Computed values

Calculations on YNiGe2 in Cmcm with GGA-PBEsol yield a K_0 of 112 GPa.